Simulation summary

PBE0@PBE predicts that In3Al2GaN6 (010) [Cm, #8] (thickness t = 10.0 Å) has an ionization energy of 6.41 eV.

PBE predicts that CdHg2SeTe2 (11-20) [P3m1, #156] (thickness t = 4.6 Å) has an ionization energy of 5.27 eV.